Computed values

formula  space group  functional  remark  electronic density of states near the Fermi level (within about 0.2 eV) [states/eV per atom]
SnGe4C  #119  HSE06  doubtful: the average over energy may be far from the value at the Fermi level itself, and can even change the other way  0.080
W4Mo3  R-3m  TM  -  0.491